Within PBEsol+D3(BJ), LiCuO (I4/mmm) (sheared by +3.38% between the [110] and [001] axes) is found to have a directional harmonic mean hole mass ⟨1/mh*⟩⁻¹ of 2.575 m_0, an elastic strain energy of 0.881 meV per atom and a τ of 0.762 GPa.

Cu2HgCl4 (I-42m) was studied in GFN1-xTB (tight binding) (remark: doubtful: it relaxed to a cell whose proportions differ from the given one's by over 8%), where its directional harmonic mean hole mass ⟨1/mh*⟩⁻¹ equals 4.973 m_0, its shear modulus (VRH average) equals 6.76 GPa, its Young's modulus E in the Hill approximation equals 17.89 GPa, its c11 equals 20.90 GPa and its c12 equals 13.44 GPa.

Within DFT (r2SCAN), ordered Na0.5Li0.5O (P6_3/mmc) (remark: doubtful) is found to have a directional harmonic mean hole mass ⟨1/mh*⟩⁻¹ of 2.329 m_0.

CdAl4O7 (C2/c) (+2.4% uniaxial strain along [100], other dimensions held) was studied in WC (remark: doubtful), where its directional harmonic mean hole mass ⟨1/mh*⟩⁻¹ equals 1.498 m_0.

Within DFT (PBEsol), Pb3Zr2O7 (I4/mmm) is found to have a directional harmonic mean hole mass ⟨1/mh*⟩⁻¹ of 0.526 m_0.

Within PBE+D3(BJ), AuAlCl4 (C2/m) (at a pressure of 4 GPa) (remark: doubtful) is found to have a directional harmonic mean hole mass ⟨1/mh*⟩⁻¹ of 2.401 m_0.

Within GFN1-xTB (tight binding), SnSi6Ge7 (R3) (-0.8% biaxial strain in the (0001) plane) is found to have a directional harmonic mean hole mass ⟨1/mh*⟩⁻¹ of 0.184 m_0, an elastic strain energy of 1.480 meV per atom and a mean in-plane stress σ∥ (positive = tensile) of -1.256 GPa.

In experiments on unstrained C (diamond, Fd-3m), the hole mass is 1.1 m_e (300 K). Within PBEsol+D3, C (Fd-3m) ((001) in-plane biaxial strain of -0.5%) is found to have a directional harmonic mean hole mass ⟨1/mh*⟩⁻¹ of 0.344 m_0.

Within vdW-DF-cx, MgZn5Se3Te3 (P3m1) (remark: doubtful: the differences between the cells may be largely numerical noise or rounding) is found to have a directional harmonic mean hole mass ⟨1/mh*⟩⁻¹ of 0.256 m_0.

LaBi2O4Cl (P4/mmm) was studied in PBE+U, where its directional harmonic mean hole mass ⟨1/mh*⟩⁻¹ equals 1.113 m_0.

Within PW91, In2GaAlS6 (P-6m2) is found to have a directional harmonic mean hole mass ⟨1/mh*⟩⁻¹ of 0.824 m_0.

Within DFT (PBEsol), ordered Hf0.5Zr0.5O2 (P4/mmm) (remark: doubtful) is found to have a directional harmonic mean hole mass ⟨1/mh*⟩⁻¹ of 0.781 m_0.